First-principles data

Formula; Method; Remark; Result
HfSe2 on MoSi2N4; HSE06 with r²SCAN's spin-orbit shift; -; "calculated band gap E_g of MoSi₂N₄ 2.396 eV; calculated band gap E_g of HfSe₂ 1.132 eV"
NiAs(101̄1)/TlErS₂(0001); r²SCAN+rVV10; -; "shortest nearest-neighbour distance across the interface 2.54 Å; interface dipole Δ 0.72 eV"
Fm-3m InTe(110) on Cc Cu2GeSe3(010); r²SCAN+rVV10; this method failed a lab check: work of separation; work of separation 0.60 J/m²
a-B₀.₈Ta₀.₂O₁.₇/Ga₂AsP gate stack; dielectric-dependent PBE0; "a learned potential made the glass; this method failed its lab check"; calculated insulator bandgap E_g 7.527 eV
Cr₂AlC(101̄0)/rhombohedral BaTiO₃(112̄0); r²SCAN+rVV10; -; "shortest nearest-neighbour distance across the interface 1.82 Å; interface dipole Δ 0.78 eV"
ZnGeP₂(110)/AlP(110) heterojunction; r²SCAN+rVV10; not checked against measurements; "VBO (ZnGeP₂ − AlP) 0.69 eV; CBO (ZnGeP₂ − AlP) 0.21 eV"
Al0.75Ga0.25N/In0.0625Al0.375Ga0.5625N on AlN(0001); HSE06 + spin-orbit coupling; -; "CBO (In₀.₀₆₂₅Al₀.₃₇₅Ga₀.₅₆₂₅N − Al₀.₇₅Ga₀.₂₅N) -0.736 eV; calculated band gap E_g of Al₀.₇₅Ga₀.₂₅N 5.042 eV; calculated band gap E_g of In₀.₀₆₂₅Al₀.₃₇₅Ga₀.₅₆₂₅N 3.745 eV"
V₃Pt contact to N-terminated diamond(100); r²SCAN with HSE06 band edges; this method failed its lab check; "Schottky barrier Φ_n 2.96 eV; Schottky barrier Φ_p 2.34 eV"
Y on GaP(110); r²SCAN; -; energy per unit interface area -3.47 J/m²
hexagonal MoS₂(0001)/NaScO₂(0001) heterojunction; r²SCAN+rVV10 with HSE06 band edges; -; "VBO (MoS₂ − NaScO₂) -0.38 eV; CBO (MoS₂ − NaScO₂) -4.72 eV"
I-4 Ni3P(110) on P63/mmc AuSn(0001); r²SCAN+rVV10; -; "work of separation 1.82 J/m²; shortest nearest-neighbour distance across the interface 2.42 Å; work function of Ni₃P minus that of AuSn 0.53 eV"
InₓAl₁₋ₓAs (x = 0.1875)/AlAs₁₋ₓPₓ (x = 0.125) heterojunction, (001) orientation, at the in-plane lattice constant of AlAs₀.₈₇₅Sb₀.₁₂₅; HSE06 + spin-orbit coupling; -; "CBO (AlAs₀.₈₇₅P₀.₁₂₅ − In₀.₁₈₇₅Al₀.₈₁₂₅As) -0.241 eV; VBO (In₀.₁₈₇₅Al₀.₈₁₂₅As − AlAs₀.₈₇₅P₀.₁₂₅) 0.113 eV; calculated band gap E_g of In₀.₁₈₇₅Al₀.₈₁₂₅As 1.968 eV; calculated band gap E_g of AlAs₀.₈₇₅P₀.₁₂₅ 1.840 eV"